According to DFT-r2SCAN, a neutral vacant Ta site (Va$_{\mathrm{Ta}}$) in TaRu$_{5}$ intermetallic (C2/c, #15) (supercell of 36 atoms) has a mean outward relaxation of the nearest neighbours around the defect of -0.066 angstrom and a largest atomic shift in the host crystal of 0.097 angstrom.

At the r²SCAN+SOC level, Lu on the Zr site (Lu$_{\mathrm{Zr}}$) (6-fold site) in hexagonal zirconium(II) oxide (1 of 18 replaced) shows an electronic density of states near the Fermi level (within about 0.4 eV) of 0.128 states/eV per atom.

According to r²SCAN+D4, a neutral vacant Cu site (Va$_{\mathrm{Cu}}$) (10-fold site) in CaCuO$_{2}$ (calcium copper oxide) (Cmmm, #65) (32-atom host supercell, chemical potentials taken from the elemental phases) has an E$_{f}$ of -0.25 eV.

According to BEEF-vdW, MgPt2Zn2Ga2 (R-3m) has an electronic density of states near the Fermi level (within about 0.2 eV) of 0.239 states/eV per atom.